Computed values

compound & symmetry & theory & result \\
\hline
MgNiZn2 & I4/mmm & r²SCAN & interband ε_2 at 0.5 eV 5.5; interband ε_2 at 0.75 eV 12; interband ε_2 at 1 eV 16; interband ε_2 at 1.25 eV 39; interband ε_2 at 1.5 eV 27; interband ε_2 at 2 eV 27 \\
orthorhombic Bi₆O₇Cl₃F & Pnma & r²SCAN & nearest-neighbour Bi–O distance 2.14 angstrom; nearest-neighbour Bi–F distance 2.33 angstrom; nearest-neighbour Bi–Cl distance 3.11 angstrom \\
tetragonal MnRhTaO₆ & P4₂nm & HSE & magnitude of the largest Mn magnetic moment within atomic spheres 2.63 μB \\
Rb2YPuO6 & Fm-3m & r2SCAN+U & mean atoms-in-molecules (AIM) charge on Rb 0.84 e; mean atoms-in-molecules (AIM) charge on Y 2.26 e; mean atoms-in-molecules (AIM) charge on Pu 2.77 e; mean atoms-in-molecules (AIM) charge on O -1.12 e \\
Sr2Al3Si & R-3m & r²SCAN & interband ε_2 at 0.5 eV 43; interband ε_2 at 0.75 eV 41; interband ε_2 at 1 eV 41; interband ε_2 at 1.25 eV 34; interband ε_2 at 1.5 eV 33; interband ε_2 at 2 eV 21 \\
Sc4MoRu5 & P4/mmm & r²SCAN & Mo-site V_zz 0.00 ×10²¹ V/m² \\
tetragonal Ca₂Cu₄GeSb₃ & P4̄m2 & r²SCAN & Sb 5s PDOS per atom integrated over occupied states 1.7; occupied Sb 5s band center relative to the Fermi level -9.86 eV; Sb 5p PDOS per atom integrated over occupied states 4.2; occupied Sb 5p band center relative to the Fermi level -3.29 eV \\
Ca2MnPd9 & P4/mmm & r²SCAN & local magnetic moment on Mn 4.19 μB \\
orthorhombic YPt₂In₅ & Immm & r²SCAN & Fermi-level density of states 0.35 per eV per atom \\
TiWB3 & Cmcm & r²SCAN & rigidity modulus 247 GPa; Young's modulus E 584 GPa; Poisson's ratio (μ) 0.18; density 9.51 g cm⁻³; incompressibility K 304 GPa; A_U 0.12 \\
cubic CuAuZnAl & F4̄3m & r²SCAN & partial DOS of Cu 3d states at E_F per eV and Cu atom 0.049; partial DOS of Au 5d states at E_F per eV and Au atom 0.046; partial DOS of Zn 3d states at E_F per eV and Zn atom 0.006; partial DOS of Al 3p states at E_F per eV and Al atom 0.27 \\
tetragonal Ba₂AuZn₄Ga₃ & P4̄m2 & r²SCAN & reflectance at a wavelength of 450 nm 53 %; reflectance at a wavelength of 550 nm 60 %; reflectance at a wavelength of 633 nm 63 %; reflectance at a wavelength of 650 nm 63 % \\
PtAg3Au4 & Immm & r²SCAN & Fermi-level density of states 0.26 per eV per atom \\
trigonal Mg₆Pd₂Au & P3̄m1 & r²SCAN & real part ε_1 of the complex permittivity for 633 nm light -16; imaginary relative permittivity (2nk) at 633 nm 13 \\
Ca2CoTiO6 & P21/c & r2SCAN+U & incompressibility 191 GPa \\
Sc2HfZrN4 & P2/m & r²SCAN & wavelength at the reflectance minimum 480 nm; reflectance at the dip minimum 1 % \\